Calculations on Ti2Rh5Al (space group Pbam, No. 55) (compare: mixture) with DFT (LDA) yield a LDA equilibrium volume of 13.41 Å^3/atom and a LDA-calculated formation enthalpy ΔHf at 0 K of -0.872 eV atom⁻¹.

Calculations on Zr3BSe3 (space group P2_1/m, No. 11) with DFT (r2SCAN) yield an atomic volume of 20.8 Å^3/atom.

With DFT (r2SCAN), we obtain for Lu6WBi2 (space group P-62m, No. 189) a mass density of 11.31 g/cc, an energy above the convex hull of competing phases of -15 meV/atom, an energy of cohesion of 4.70 eV atom⁻¹ and a density of states at the Fermi level of 0.18 per eV per atom.

Calculations on Gd4O4(BO3)Cl (space group P21/c) with DFT (r2SCAN) yield a bulk elastic modulus of 115 GPa.

With an independent-particle absorption spectrum (r2SCAN, shifted to HSE06's gap), we obtain for Cu2CdO4 (space group I4_1/a, No. 88) (gap: HSE06, wavelength: 589, thickness: 500) a computed energy of the absorption threshold above the fundamental gap of 0.32 eV, an index of refraction at 589 nm of 3.48 and a birefringence Δn at 589 nm of 0.908.

With r2SCAN+rVV10, we obtain for Ag2GeS3 (space group Cmc2_1, No. 36) a mass density of 4.85 g/cc, an energy above the convex hull of competing phases of 13 meV/atom and an energy of cohesion of 3.55 eV atom⁻¹. Measurements on Ag2GeS3 (Cmc21) find a density of 4.828 g/cm³ (orthorhombic, calculated from lattice parameters, X-ray).

Calculations on the (101) surface plane of L10 PdZn (space group P4/mmm, No. 123) with DFT (r2SCAN) yield a surface formation energy of 1.34 J m⁻².

Calculations on Zr4NbN4 (space group I4/m, No. 87) with DFT (r2SCAN) yield a mass density of 7.29 g/cc, an energy above the convex hull of competing phases of 56 meV/atom, an energy of cohesion of 7.05 eV atom⁻¹ and a density of states at the Fermi level of 0.33 per eV per atom.